DFT results

| crystal | space group | theory | shear modulus G [GPa] | modulus of elasticity [GPa] |
|---|---|---|---|---|
| magnesium cobalt oxide MgCoO<sub>2</sub> | P2<sub>1</sub>/m, #11 | r2SCAN+U | 104 | 261 |
| nickel rhodium phosphide NiRhP | P4/nmm, #129 | r²SCAN | 89 | 238 |
| calcium vanadium oxide CaV<sub>2</sub>O<sub>4</sub> | Fddd, #70 | r2SCAN+U | 31 | 85 |
| LiB<sub>6</sub>C | Amm2, #38 | r2SCAN+rVV10 | 194 | 442 |
| chromium carbide Cr<sub>2</sub>C | Pbcn, #60 | r²SCAN | 108 | 258 |
| Zr3Co | Cmcm | r²SCAN | 39 | 105 |
| Ca2ZnSi | P21/m | r²SCAN | 33.2 | 80 |
| SrAl2S4 | Cccm | r²SCAN | 25 | 63 |
| FeAsO<sub>3</sub> | Pnma, #62 | r2SCAN+U | 80 | 203 |
| WMn | Pm-3m | r²SCAN | 60 | 163 |
| Mg<sub>4</sub>Ca<sub>3</sub>SrSi<sub>8</sub>O<sub>24</sub> | P2, #3 | r²SCAN | 74 | 183 |
| titanium molybdenum manganese boride TiMo<sub>3</sub>Mn<sub>2</sub>B<sub>4</sub> | Amm2, #38 | r²SCAN | 185 | 445 |
| zirconium manganese silicide ZrMnSi<sub>2</sub> | Immm, #71 | r²SCAN | 111 | 261 |
| antiperovskite ZnCo<sub>3</sub>N | - | r²SCAN | 110 | 282 |
| Mn-Os compound MnOs | P-6m2, #187 | r²SCAN | 107 | 275 |
| NaCl-type LaP | - | r²SCAN | 48 | 118 |
| Mn-Ni-Ga compound MnNi<sub>3</sub>Ga | Immm, #71 | r²SCAN | 76 | 199 |
| lithium barium antimonide LiBaSb | P6<sub>3</sub>/mmc, #194 | r²SCAN | 25 | 60 |
| Th<sub>4</sub>BS<sub>3</sub> | Cmmm, #65 | r²SCAN | 55 | 141 |
| B2 CoFe | - | r²SCAN | 119 | 297 |
| Ta2Cr3B4 | C2/m | r²SCAN | 193 | 459 |
| Mn-Ga compound Mn<sub>5</sub>Ga<sub>3</sub> | Cmmm, #65 | r²SCAN | 55 | 133 |
| K<sub>7</sub>O<sub>2</sub>Cl<sub>3</sub> | I4/mmm, #139 | r2SCAN+rVV10 | 12 | 29 |
| zabuyelite (Li<sub>2</sub>CO<sub>3</sub>) | C2/c, #15 | r²SCAN | 27 | 71 |